First-principles data

With r2SCAN + Landauer transport, we obtain for Sn substituting for Si at the (110) twin boundary in MnP-type NiSi (1.47 solute atoms per nm²) (remark: this method missed its lab check on pure metals' clean boundaries; may not be converged) a solute-induced increase in specific grain boundary resistance of 0.12 fΩ m², an area-normalized resistance of 1.29 fΩ m², a 1 − T̄ (T̄ = mean electron transmission probability) of 43.8 % and a Landauer conductance divided by cross-sectional area of 0.3400 ×10¹⁵ S/m².